Formula, Symmetry, Case, Functional, Result
C4H12Br6O4Ta2, P-1, -3% biaxial strain in the (001) plane, r²SCAN+D3(BJ), strain energy 2.562 meV atom⁻¹; half-trace of the in-plane stress tensor (compression negative) -1.032 GPa
Mn₃NbTi₂, P4/mmm, -2.25% uniaxial deformation along [001], PET-OMat-S (machine-learned potential), "strain energy 5.883 meV atom⁻¹; uniaxial stress (+ tensile, − compressive) -6.176 GPa"